{"formula": "pristine Ru(10-10)", "case": "reaction MoCl5 → MoCl4* + Cl* at a full inhibitor layer of (dimethylamino)trimethylsilane (bound by SiMe3(NMe2) → SiC5H14N* + ½ H2; 2.2 per nm²), less one molecule per cell,, A = 0.92 nm² per cell", "xc": "r²SCAN+rVV10", "remark": "r2SCAN+rVV10's magnetism here may be an artefact", "qB(reacting Mo, TS) from Bader charge analysis [e]": 1.32, "qB(reacting Cl, TS) from Bader charge analysis [e]": -0.50}
{"formula": "bare NiSi(010) surface, indexed in Pnma with b as the shortest axis", "case": "reaction MoO2Cl2 → MoOCl2* + O* at a full inhibitor layer of aniline (bound by aniline → C6H6N* + H*; 2.7 per nm²), A = 1.13 nm² per cell", "xc": "r²SCAN+rVV10", "remark": "the slab has a lower form", "qB(reacting Mo, TS) from Bader charge analysis [e]": 1.78, "qB(reacting O, TS) from Bader charge analysis [e]": -1.61}